Q: What does PBE give for Co6Fe6NiPt (space group P4mm) (under uniaxial strain of +3% in the [100] direction, other dimensions fixed)?
A: The average nearest-neighbor distance is 2.478 Å, the distance from iron to the closest atom in its first coordination shell is 2.431 Å and the first-shell Fe bond distance (max.) is 2.519 Å.

Q: What does PBE give for AsGa (space group Fm-3m) (same cell size and shape as InAs)?
A: The average nearest-neighbor distance is 2.875 Å and the Ga-site bond length averaged over the 6 nearest neighbours is 2.875 Å.

Q: What does r2SCAN give for WMoO6 (space group P4cc) (-2.25% biaxial strain in the (001) plane, other dimensions held)?
A: The average nearest-neighbor distance is 1.805 Å, the distance from molybdenum to the closest atom in its first coordination shell is 1.706 Å and the first-shell Mo bond distance (max.) is 1.883 Å.

Task: estimate the PBE result for A15 Mo3Pt (space group Pm-3n) (ε_biax = +2% in the (111) plane, all other strains zero).
Answer: average nearest-neighbor distance 2.612 Å, distance from platinum to the closest atom in its first coordination shell 2.835 Å and first-shell Pt bond distance (max.) 2.841 Å

Task: estimate the PBEsol result for ilmenite FeO3Ti (space group R-3) ([1-100], [0001] shear strain component = +4.5%).
Answer: average nearest-neighbor distance 1.915 Å, distance from iron to the closest atom in its first coordination shell 2.004 Å and first-shell Fe bond distance (max.) 2.210 Å

Task: estimate the PBE result for an isolated sheet of CGePbTe (under an in-plane biaxial strain of +1%).
Answer: average nearest-neighbor distance 2.296 Å, distance between the outermost atomic planes 5.700 Å, distance from lead to the closest atom in its first coordination shell 2.431 Å and first-shell Pb bond distance (max.) 2.431 Å

Task: estimate the r2SCAN result for Mg3SSe5Zn3 (space group Cm) (ε_biax = +2.25% in the (001) plane, all other strains zero).
Answer: average nearest-neighbor distance 2.488 Å, distance from zinc to the closest atom in its first coordination shell 2.433 Å and first-shell Zn bond distance (max.) 2.555 Å

Q: What does PBE give for Fe2O6PbSn (space group R3) ([1-100], [11-20] shear strain component = +2.25%)?
A: The average nearest-neighbor distance is 2.020 Å, the distance from lead to the closest atom in its first coordination shell is 2.447 Å and the first-shell Pb bond distance (max.) is 2.632 Å.

Q: What does r²SCAN+rVV10 give for ordered Sn1.5Si0.5C (space group P3m1) (ε_biax = +2.4% in the (0001) plane, all other strains zero)?
A: The average nearest-neighbor distance is 2.136 Å, the distance from carbon to the closest atom in its first coordination shell is 1.488 Å and the first-shell C bond distance (max.) is 1.488 Å.

Task: estimate the PBEsol result for an isolated sheet of NbTe4W.
Answer: average nearest-neighbor distance 2.724 Å, distance between the outermost atomic planes 3.830 Å, cell length a 3.526 Å, cell parameter along the b axis 6.112 Å and Te-site bond length averaged over the 3 nearest neighbours 2.748 Å

Q: What does PBE give for hexagonal GeO2 (under uniaxial strain of +1.5% in the [11-20] direction, other dimensions fixed)?
A: The average nearest-neighbor distance is 1.768 Å, the distance from oxygen to the closest atom in its first coordination shell is 1.767 Å and the first-shell O bond distance (max.) is 1.772 Å.

Q: What does PBE give for Ag2CoCu (space group P-6m2) (ε_biax = +1% in the (0001) plane, all other strains zero)?
A: The average nearest-neighbor distance is 2.764 Å, the distance from cobalt to the closest atom in its first coordination shell is 2.765 Å and the first-shell Co bond distance (max.) is 2.786 Å.

Q: What does PBE give for CuInSTe (space group I212121) (+2.4% shear strain between [100] and [010])?
A: The average nearest-neighbor distance is 2.470 Å, the distance from tellurium to the closest atom in its first coordination shell is 2.630 Å and the first-shell Te bond distance (max.) is 2.807 Å.

Task: estimate the PBE result for wurtzite CSi (under uniaxial strain of -3% in the [1-100] direction, other dimensions fixed).
Answer: average nearest-neighbor distance 1.861 Å, distance from silicon to the closest atom in its first coordination shell 1.861 Å and first-shell Si bond distance (max.) 1.898 Å

Q: What does rev-vdW-DF2 give for PtS10Sn4 (space group P-3m1) (same cell size and shape as Sn4PtSe10)?
A: The average nearest-neighbor distance is 2.614 Å and the S-site bond length averaged over the 3 nearest neighbours is 2.614 Å.

Task: estimate the PBE result for InN6Sc5 (space group R3) (same cell size and shape as InGa5N6).
Answer: average nearest-neighbor distance 1.993 Å and Sc-site bond length averaged over the 4 nearest neighbours 1.995 Å